Computed values

## zirconium titanium tungsten telluride ZrTiWTe6 (#149)
vdW-DF3-opt2 results
E_f: -0.5 eV atom⁻¹

## nickel bismuth selenide NiBiSe (#198), (001) surface, film thickness 12.3 Å
DFT (PBEsol) results
E_vac − E_F: 4.4 eV

## Ir2AuZn4 (Cmmm), neutral Ir vacancy, 28-atom cell
DFT (LDA) results
electronic density of states near the Fermi level (within about 0.4 eV): 0.290 states/eV per atom

## ordered In0.5Ga1.5S3 (#1)
hybrid DFT (HSE06) results
remark: doubtful: the cell and its end members may not have kept one structure
mixing enthalpy with respect to Cc Ga2S3 and Cc In2S3: 5.658 meV per atom

## Ag2CuInS4 (I-4), (100) surface, 11.2 Å film
DFT (PBEsol) results
E_vac − E_F: 5.4 eV

## La3LuW6O24 (P1)
DFT (r2SCAN) results
mean separation ⟨d⟩ between lutetium and its 8 closest neighbors: 2.367 Å

## La3AlO (Cmcm), (100) surface, 3.8 Å film
hybrid DFT (HSE06) results
remark: doubtful: it includes the strain energy of another functional's geometry
surface formation energy: 0.7 J/m^2

## scandium indium sulfide ScIn2S4 (#74), Ga(In) (4-fold site), substitution level 1/8
PET-OMat-S (machine-learned potential) results
substitutional energy: 0.0 eV

## (100)-oriented SrBa2B2O6 surface (#12), film thickness 8.5 Å
hybrid DFT (HSE06) results
E_vac − E_CBM: 0.8 eV

## cesium copper fluoride CsCuF3 (#127), (101) surface, film thickness 10.0 Å
DFT (PBEsol) results
remark: doubtful
IP: 5.8 eV

## (100)-oriented ZnBa2AsSb surface (#11), film thickness 14.9 Å
r²SCAN+SOC results
remark: doubtful: it includes the strain energy of another functional's geometry
surface formation energy: 0.3 J/m^2

## RuSn (Pm-3m)
DFT (r2SCAN) results
E_f: -0.1 eV atom⁻¹

## Si (silicon) (#11), (001) surface, 15.7 Å layer with hydrogen surface passivation
DFT (PBEsol) results
excess energy per unit surface area vs. the bulk and free H2 molecules: 0.178 J/m^2

## MnAu12Cu3 (P4/mmm)
DFT (r2SCAN) results
remark: doubtful
electronic density of states near the Fermi level (within about 0.4 eV): 0.321 states/eV per atom

## yttrium platinum indium germanide Y2Pt4InGe3 (#21), Sn(Ge) (8-fold site), substitution level 1/9
DFT (PBEsol) results
electronic density of states near the Fermi level (within about 0.4 eV): 0.546 states/eV per atom

## zirconium nickel gallium antimonide Zr2Ni4GaSb (#164), (10-10) surface, film thickness 7.1 Å
DFT (r2SCAN) results
electronic density of states near the Fermi level (within about 0.2 eV): 0.745 states/eV per atom

## Cr5Pt3 intermetallic (#65), Al(Pt) (next to 8 Cr and 4 Pt), substitution level 1/12
DFT (PBEsol) results
remark: doubtful
largest local spin magnetic moment μ_spin: 2.267 μ_B

## Co3Ni2Ag intermetallic (#187), (11-20) surface, film thickness 7.6 Å
HISS results
remark: doubtful: the cells may be in different spin or electronic states, so their differences needn't come from the stated change
total magnetic moment per atom: 1.3 μB per atom

## V2W5, (001) film, about 14 Å thick ({310} on the underlying cubic axes), with Ta for the outermost W
WC results
electronic density of states near the Fermi level (within about 0.2 eV): 0.760 states/eV per atom

## ZrNbRu2 (Fm-3m), (110) surface, 4.5 Å film
PBEsol+DMFT results
maximum dynamically screened moment of a d shell in the paramagnetic state: 0.115 μ_B
largest instantaneous d-shell magnetic moment: 1.718 μ_B
quasiparticle mass enhancement 1/Z: 1.105

## PbS2 (Pnnm)
hybrid DFT (HSE06) results
computed minimum vertical band gap: 1.612 eV

## A15 AuTa3
TPSS results
electronic density of states near the Fermi level (within about 0.4 eV): 1.121 states/eV per atom

## ordered HfZr0.75Ti0.25O (#8)
DFT (PBEsol) results
cell volume per atom: 15 Å^3/atom

## (100)-oriented PbBrI surface (#62), film thickness 8.7 Å
DFT (PBEsol) results
IP: 5.7 eV